Q: What does PBEsol + harmonic transition-state theory on rescaled r2SCAN geometries and vibrations give for P migration by the interstitial mechanism in CoSi (space group P213) (at rest P takes a site of Si and pushes that atom out) (remark: not checked against measurements; the barrier for three-dimensional diffusion is at rougher settings; one hop wasn't confirmed by a DFT saddle, so a barrier may be higher; most of the impurity would be trapped at vacancies, so a measured diffusivity would be lower; reaching this path from the most stable site may cost more)?
A: The log10 of the diffusivity in m²/s (100 °C) is -17.6, the log10 of the diffusivity in m²/s (400 °C) is -12.8, the log10 of the diffusivity in m²/s (800 °C) is -10.6, the activation energy of diffusion (Arrhenius slope at 400 °C) is 0.79 eV and the log10 of the diffusion prefactor D0 in m²/s (400 °C) is -6.9.

Task: estimate the RPBE + harmonic transition-state theory on rescaled r2SCAN geometries and vibrations result for diffusion of interstitial N in hexagonal WC (space group P-6m2) (N on the C site with that C atom displaced, slowest direction (nearly isotropic)) (remark: not checked against measurements; a lower path may have been missed; most of the impurity would be trapped at vacancies, so a measured diffusivity would be lower).
Answer: log10 of the diffusivity in m²/s (100 °C) -38.1, log10 of the diffusivity in m²/s (400 °C) -23.7, log10 of the diffusivity in m²/s (800 °C) -16.9, activation energy of diffusion (Arrhenius slope at 400 °C) 2.41 eV and log10 of the diffusion prefactor D0 in m²/s (400 °C) -5.6